Compound	Case	Method	Remark	Binding energy (positive if bound) relative to a free H atom (charge +1 before and after) [eV]
P on Si's site with added H near the interface of nitrided SiO2 on the polar faces of 4H-SiC	0.7 Å into the 4H-SiC from interface 1 (4H-SiC Si face (0001), SiO2 nitrided)	r²SCAN	one site in one model; its depth differs with its charge; not checked against measurements	1.42